First-principles data

| formula | system | theory | remark | result |
|---|---|---|---|---|
| indium gallium oxide (amorphous, 1 In per 5 Ga) | Ga atom (neighbours O at 1.87, 1.87, 1.88 and 1.96 Å; nearest metal Ga at 2.92 Å; 3.53 Å from the defect) at an O vacancy holding one H (charge 0; as H on metal; the missing O was bonded to 3 Ga; nearest metals Ga at 1.7 Å, Ga at 1.8 Å, Ga at 2.2 Å, Ga at 3.4 Å and Ga at 3.5 Å) | DFT (r2SCAN) | a learned potential made the glass; it may ionize in a larger cell; this form is never the stable one in HSE06 | atomic s spin population ρ_s in the PAW sphere 0.034 electrons; p-orbital spin population in the atom's PAW sphere 0.033 electrons; net spin of d character in the atom's projector augmented-wave sphere 0.010 electrons |
| gas-phase reaction SiF3(OiPr) → SiF3(OH) + propene | - | r²SCAN-D4//PBE0-D3(BJ) | not checked against measurements | ΔrH(298 K) 66.9 kJ/mol |
| lanthanum-doped wurtzite Al₀.₆₇Sc₀.₃₃N (8.33% of cation sites) | stress-free, one quasi-random Al28Sc16La4N48 cell | hybrid DFT (HSE06) | not checked against measurements | a 3.332 Å; lattice constant c 5.097 Å |
| C6H6 adsorbed on Ru/Si-terminated CsCl-type RuSi(110) | - | r²SCAN+rVV10//rev-vdW-DF2 | the same calculation in rev-vdW-DF2 missed its lab check | adsorption energy E_ads (negative = bound) -0.82 eV; E_f (vs. CH₄(g), H₂(g)) 6.44 eV |
| the gas-phase ion-pair formation e⁻ + Ga(acac) → Ga⁺ + acac⁻ + e⁻ | acac: acetylacetonato | CCSD(T)//ωB97X-D3(BJ) | not checked against measurements | thermochemical threshold E_th(0 K) 7.55 eV |
| dissociation of adsorbed CH₃C(CH)NC(CH₃)NC(CH₂)CH₂ into adsorbed CH₃C(C)NC(CH₃)NC(CH₂)CH₂ and H on Cu(111) | - | harmonic transition-state theory on rev-vdW-DF2 | this method missed its lab check on barriers | log₁₀ of the forward rate constant k_f (s⁻¹) at 200 °C -3.5; log₁₀ of the forward rate constant k_f (s⁻¹) at 300 °C -0.6; log₁₀ of the forward rate constant k_f (s⁻¹) at 400 °C 1.4; log10 of the reverse rate constant in s⁻¹ at 300 °C, per site at unit coverages 7.2 |
| bare (1̄11) surface of monoclinic ZrO₂ | etch step PF3(g) → F (on 1 Zr) + PF2 (on 1 O and 2 Zr) (PF3 breaking its P-F bond), 1.33 nm² cell | HSE06-D3(BJ)//r²SCAN+rVV10 | - | theoretical E_g of the thin slab before reaction, surface states included 5.25 eV; position of the slab's highest filled level prior to reaction, with the vacuum level set to zero -7.57 eV; lowest unoccupied level of the slab relative to the vacuum level before reaction -2.32 eV; theoretical E_gap (thin slab, incl. surface states, products adsorbed) 5.20 eV |
| β-Si₃N₄(0001) with 6.0 × 10¹⁴ NH₂/cm² and 6.0 × 10¹⁴ NH/cm² | etch step (*N)2(*NH)SiH + HF(g) → (*N)2(*NH)SiF + H2(g) (HF replacing H), 1.50 nm² cell | r²SCAN+rVV10 | charges from the smooth valence density | q_Bader(reacting Si) at the TS 3.07 e; q_Bader(reacting F) at the TS -0.80 e |